{"compound": "α-alumina", "space_group": "R-3c", "system": "Y_{Al}–La_{Al} pair, charge +2, spin 1, about C1 symmetry, nucleus: Al with 5 O at 1.78 to 2.01 Å, 2.28 Å from the atom with the most spin", "method": "PBEsol on HSE06 geometries", "remark": "the isotropic part lacks core polarization", "isotropic component of the aluminum-27 hyperfine interaction [MHz]": -5.38, "²⁷Al anisotropic hyperfine constant b (A∥ = a + 2b) [MHz]": -0.27}
{"compound": "bare rutile GeO2(110)", "system": "ordered monolayer of the sulfonic acid C8H18O3S (R-SO3H → RSO3* + H*, R = octyl, H* on a surface anion)", "method": "optB88-vdW on rev-vdW-DF2 geometries", "remark": "not checked against measurements; sensitive to the slab's thickness; a small difference, which magnifies errors; at one density or more, not every molecule is bonded to the surface", "reaction energy per additional molecule as coverage goes from 3.74 to 4.20 nm⁻² (negative if favourable) [eV]": -1.5}
{"compound": "interstitial F atom beneath the θ-CuAl2(001) surface with Al termination", "system": "energetically most favourable site up to 2.15 Å into the slab, at 1.4 F atoms per square nanometre", "method": "rev-vdW-DF2", "remark": "this method missed its lab check on pure metals; reference state: not fully relaxed", "energy referenced to fluorine adsorbed on the surface [eV]": 1.39}
{"compound": "Rh_2 cluster on Si(100)-(2×1) with H on both dimer atoms, one apiece", "system": "lowest-energy configuration found, surface reaction allowed", "method": "rev-vdW-DF2", "remark": "the same calculation in r2SCAN+rVV10 missed its lab check; an atom lies within the surface; the lowest form lies wholly beneath the top layer; it reacts with the surface, and a lower structure may well be missing", "energy per atom to break the cluster up completely into isolated adatoms on the surface [eV]": 0.29}
{"compound": "rhombohedral BaTiO3", "space_group": "R3m", "system": "Pt on Ti's site", "method": "hybrid DFT (HSE06)", "lowest charge state that is stable [e]": -2}
{"compound": "Si–O bond cleavage in Si(OH)2F-OSi(OH)3 (a cluster model of SiO2) by HF2⁻ in aqueous solution", "system": "associative pathway, 2 additional explicit waters, etchant concentration 1 mol/L", "method": "ωB97M-V/SMD//B3LYP-D4", "remark": "this method missed its lab check", "electronic part (gas phase) of the Gibbs activation barrier at 25 °C [kJ/mol]": 90.8, "continuum solvation contribution to the Gibbs energy of activation at 25 °C [kJ/mol]": -58.6, "ZPE part of the Gibbs barrier (25 °C) [kJ/mol]": 2.7, "ΔH_therm contribution to ΔG‡(25 °C) [kJ/mol]": -2.5, "-TΔS term in the Gibbs free energy barrier at 25 °C [kJ/mol]": 5.9}
{"compound": "OSG network (SiCOH) of composition Si32C16O48H32 whose bridging units are 25% CH2", "system": "reaction Si-C + HBr → Si-Br + H-C of one molecule with one Si-C bond, minimum from a search over such bonds", "method": "r2SCAN+rVV10", "remark": "this method missed its lab check on reaction energies; the glass is a bond-switching model", "reaction energy ΔE referenced to the isolated molecule and the bare glass, negative if favorable [eV]": -1.13}
{"compound": "zinc-blende ZnS(110), with one H2S for each top Zn, a third of them split into SH and H", "system": "band of the scissor of SH2 bonded to Zn (3 modes per cell) at the reacting site after the step S-H* + MoO2Cl2 → S-MoO2Cl* + HCl, 1.2 nm² cell", "method": "rev-vdW-DF2", "remark": "not checked against measurements; the product may have lower forms", "surface-normal component of the infrared intensity per cell [km/mol]": 1.5}
{"compound": "amorphous In-Ga-Zn oxide (In:Ga:Zn = 1:1:2)", "system": "Zn atom (bonded to 4 O at 1.95 to 2.07 Å), defect-free, quenched sample 8", "method": "r2SCAN with semicore states", "remark": "such values missed their lab check; a learned potential made the glass", "⁶⁷Zn NMR quadrupolar coupling parameter C_Q [MHz]": -22.5}
{"compound": "monoclinic zirconia", "space_group": "P21/c", "system": "baddeleyite lattice, a < b < c, β = 99°, stretched along [001], other σ_ij = 0", "method": "DFT (r2SCAN)", "ε_trans (⊥ load, ⊥ [010]) at ε_axial = +8.1% [%]": -0.6}
{"compound": "InGaZnO4 with an amorphous structure", "system": "O atom (bonded to 3 In and 1 Ga; 3.38 Å from the defect) at an O vacancy holding one H (charge -1; as H on metal; the missing O was bonded to 1 In, 2 Ga and 1 Zn; nearest metals Ga at 1.5 Å, Zn at 1.7 Å, In at 2.4 Å, Ga at 2.5 Å and Ga at 2.9 Å)", "method": "HSE06 on r2SCAN geometries", "remark": "such values missed their lab check; a learned potential made the glass; it may ionize in a larger cell; metals trap two of the electrons, and in HSE06 such forms are almost never as stable as charge +1", "¹⁷O NMR quadrupolar coupling parameter C_Q [MHz]": 2.91}
{"compound": "single interstitial Si atom in a-Ti37Al27C36", "system": "relaxed from the largest voids, site-averaged", "method": "DFT (r2SCAN)", "remark": "not checked against measurements; a learned potential made the glass; an estimate, as the glass settled further at some sites", "E_sol (ref. bulk Si) [eV]": 0.26}
{"compound": "baddeleyite-type hafnium oxide", "system": "W_{Hf}–La_{Hf} pair, charge +2, spin 1/2, about C1 symmetry, nucleus: W with 7 O at 1.83 to 2.23 Å, part of the defect, 4.6 Å from the atom with the most spin", "method": "r2SCAN on HSE06 geometries", "atomic spin population (Voronoi partitioning) [electrons]": 0.000}
{"compound": "adsorbed Mn2 cluster on fully H-capped 4H-SiC(0001) (one Si–H bond per top-layer Si)", "system": "lowest-energy configuration found, surface reaction allowed", "method": "HSE06+D3(BJ)//r2SCAN+rVV10", "remark": "the same calculation in r2SCAN+rVV10 missed its lab check; it reacts with the surface, and a lower structure may well be missing", "energy per atom to break the cluster up completely into isolated adatoms on the surface [eV]": -0.45, "cluster binding energy per atom with respect to atoms in vacuum (> 0 if bound) [eV]": 0.36}
{"compound": "c-indium oxide", "system": "point defect Se_{O}, total magnetization (μB): 0 for q = +6, 1 for q = +5", "method": "DD-r2SCAN", "remark": "it has rearranged away from the named sites; one charge is never the lowest (negative U); an unsure charge correction; one vibration describes it poorly; the host also self-traps holes; such barriers missed their lab check, and real ones can be far lower", "E_b,p (classical, CC diagram, q = +5 before capture) [eV]": 0.56}
{"compound": "cubic zinc telluride", "space_group": "F-43m", "system": "point defect Cr_{i}", "method": "DD-RSH-CAM", "remark": "a lower state may be missing; the guest may have taken a host atom's site; this method missed its lab check", "lowest charge state that is stable [e]": -1}
{"compound": "wurtzite gallium nitride", "space_group": "P63mc", "system": "In_{Ga}–Cd_{Ga} pair, charge +1, spin 1, about C1 symmetry, nucleus: Ga with 4 N at 1.94 Å, 3.9 Å from the atom with the most spin", "method": "DD-PBE0 on HSE06 geometries", "remark": "the isotropic part lacks core polarization", "gallium-69 contact hyperfine constant [MHz]": -40.7, "dipolar hyperfine coupling T(⁶⁹Ga) (A∥ = A_iso + 2T) [MHz]": 1.16}
{"compound": "interstitial H in amorphous In-Ga-Sn-Zn oxide (In:Ga:Sn:Zn = 2:1:1:2)", "system": "mean over O sites bonded to 2 In + 1 Sn", "method": "DFT (r2SCAN)", "remark": "a learned potential made the glass; not checked against measurements", "ΔE vs the average O site for the +1 charge state [eV]": -0.23}
{"compound": "the reaction SiHI2* → SiHI* + I* on Ru/Si-terminated CsCl-type RuSi(110) precovered with 14.4 Si per nm²", "system": "0.97 nm² cell", "method": "RPBE//rev-vdW-DF2", "remark": "not checked against measurements; the surface itself rearranges", "reaction energy with each species adsorbed separately [eV]": -0.18}
{"compound": "zinc-blende InP", "space_group": "F-43m", "system": "N on P's site next to O on P's site, charge -1, atom: N with 4 In at 2.20 to 2.34 Å, part of the defect", "method": "r2SCAN ΔSCF", "remark": "such values missed their lab check; one k-point can split like atoms by about 0.3 eV", "N 1s XPS chemical shift vs. N on the P site (q = 0) [eV]": -0.73, "N 1s BE shift due to initial-state effects, relative to the N-on-P defect at q = 0 [eV]": -0.68, "core-hole screening contribution to the N 1s binding-energy shift with respect to substitutional N_P with charge 0 [eV]": -0.05}
{"compound": "CH3N(CH2)CH2* → CH3N(CH)CH2* + H* on Pt(111)", "method": "harmonic transition-state theory on rev-vdW-DF2", "remark": "this method missed its lab check on barriers", "log10 of the rate constant of the forward reaction in s⁻¹ at 200 °C": 7.0, "log10 of the rate constant of the forward reaction in s⁻¹ at 300 °C": 8.3, "log10 of the rate constant of the forward reaction in s⁻¹ at 400 °C": 9.2, "common logarithm of the rate constant of the back reaction in s⁻¹ per site, at 300 °C and unit coverages": 5.2}
{"compound": "bare wurtzite ZnO(10-10)", "system": "etch step *OH + *OH → *O + H2O(g) (H2O forming from OH and a neighbouring OH; once the site has reacted with 2 HBr), 1.34 nm² cell", "method": "transition-state theory on rev-vdW-DF2//r2SCAN+rVV10", "remark": "not checked against measurements; the initial surface may have a lower form; the products lie above the transition state", "log10(k/s⁻¹) for barrier crossing at 25 °C": -16.4, "log10(k/s⁻¹) for barrier crossing at 250 °C": -3.5, "log10(k/s⁻¹) for barrier crossing at 600 °C": 3.3}
{"compound": "aqueous reaction with reactants CH3C(O)OOH and SiH3(NH2) and products CH3COOH and SiH2(OH)(NH2)", "system": "1 molar in pure water, molecules treated as undissociated, explicit solvent omitted", "method": "LC-ωPBE-D3(BJ)/SMD//B3LYP-D4", "remark": "checked against only a few measurements", "Gibbs free energy of reaction at 25 °C [kJ/mol]": -444.0}
{"compound": "beta-gallium oxide", "system": "H_{i}–Ca_{Ga} pair, charge 0, on the Ga site with 6 O at 1.94 to 2.07 Å, atom: O with 2 Ga at 1.79 to 1.80 Å and 1 Ca at 2.15 Å, 2.2 Å from the defect", "method": "HSE06 ΔSCF on r2SCAN geometries", "remark": "such values missed their lab check", "O 1s binding energy shift with respect to the corresponding site in the pristine bulk [eV]": -0.75, "O 1s BE shift referenced to the mean over O sites in the pristine host [eV]": -0.62}
{"compound": "Si2N2O", "space_group": "Cmc21", "system": "B on Si's site next to a vacancy of N, in its lowest form at each charge", "method": "DD-r2SCAN", "remark": "not checked against measurements", "relaxation volume in charge state 0 [Å^3]": -10.8, "dE_f/dε for biaxial strain in the (001) plane, tension positive, q = 0 [meV/%]": 115, "∂E_form/∂ε for [100] uniaxial loading with free lateral relaxation, tensile strain positive, charge 0 [meV/%]": 49}
{"compound": "the aqueous conversion of [Ti(H2PO4)(H2O)5]²⁺ (octahedral, doublet, ligand bound by 1 phosphoryl O, protonated at phosphoryl O ×2) to [Ti(H2PO4)(H2O)6]²⁺ (pentagonal bipyramidal, doublet, ligand bound by 1 phosphoryl O, protonated at phosphoryl O ×2)", "system": "balanced by liquid water; ligand, in any protonation state: phosphate", "method": "ωB97M-V/SMD//B3LYP-D4 with 12 explicit outer waters and a learned potential's vibrations", "remark": "not checked against measurements; unsure by about 10 kJ/mol", "standard Gibbs free energy change at 25 °C [kJ/mol]": 24.0}
{"compound": "bare θ-TaN(0001), ending in Ta", "system": "ordered monolayer of the carboxylic acid C9H18O2 (R-COOH → RCOO* + ½ H2, R = octyl), 4.48 molecules per nm², 1 per cell", "method": "r2SCAN+rVV10 on rev-vdW-DF2 geometries", "remark": "this kind of calculation missed its lab check; such changes were mostly too negative; a carboxylate has bent over, and binds through its carbon too", "work-function modification Δϕ due to the coating [eV]": -2.54}
{"compound": "the reaction Zr(C2H5)Br3* → Zr(C2H4)Br3* + H* on Al-terminated D023-ZrAl3(110)", "method": "optB88-vdW//rev-vdW-DF2", "remark": "the same calculation in rev-vdW-DF2 missed its lab check; the barrier may be too low, as DFT didn't follow the whole path", "forward barrier E_a,fwd, referenced to the adsorbed reactant [eV]": 0.72}
{"compound": "ordered Hf0.5Zr0.5O2", "space_group": "Pc", "system": "N_{O}–N_{O} pair, polar o-phase, Hf and Zr on alternate (001) planes, charge state +3, O_3c and O_4c sites, point group C1", "method": "RPBE at r2SCAN's lattice", "nitrogen–nitrogen bond distance in the defect centre [Å]": 1.185}
{"compound": "2H-aluminum nitride", "system": "O_{N}–O_{N} pair, charge +1, spin 1/2, about Cs symmetry, nucleus: Al with 4 N at 1.88 to 1.90 Å, 5.3 Å from the atom with the most spin", "method": "r2SCAN on HSE06 geometries", "remark": "this charge is never the stable one; the isotropic part lacks core polarization", "isotropic component of the aluminum-27 hyperfine interaction [MHz]": 43.4, "²⁷Al anisotropic hyperfine constant b (A∥ = a + 2b) [MHz]": 2.13}
{"compound": "hydroxylated h-La2O3(0001) with 10.0 OH nm⁻²", "system": "surface O atom (bonded to 5 La; 3.2 Å below the adsorbate-free surface's top heavy atom) beside the adsorbed product of the step O-H* + O-Hf(C5H5)(NMe2)2* → (O)2Hf(C5H5)(NMe2)* + HNMe2 (earlier: HfCp(NMe2)3 binds at O-H and loses NMe2 as HNMe2), at a coverage of 0.83/nm²", "method": "HSE06 ΔSCF on r2SCAN+rVV10 geometries", "remark": "its lab check passed, but had no case like this; one of several forms of this termination; the surface is metastable, as it has a lower form; the product may have lower forms; a little less sure, as it converged slowly", "E_B(O 1s) (adsorbate-free surface E_vac = 0, calibrated to one experimental line) [eV]": 531.62}
{"compound": "amorphous mixed oxide of indium, gallium and zinc in the atomic proportions 2:3:1", "system": "O atom (bonded to 2 In, 1 Ga and 1 Zn; 2.69 Å from the defect) at an O vacancy holding one H (charge -1; as H on metal; the missing O was bonded to 1 In, 1 Ga and 1 Zn; nearest metals In at 1.8 Å, Zn at 2.1 Å, Ga at 2.3 Å, In at 3.2 Å and In at 3.3 Å)", "method": "HSE06 on r2SCAN geometries", "remark": "such values missed their lab check; a learned potential made the glass; it may ionize in a larger cell; metals trap two of the electrons, and in HSE06 such forms are almost never as stable as charge +1; includes a lasting rearrangement of the glass", "¹⁷O NMR quadrupolar coupling parameter C_Q [MHz]": -2.57}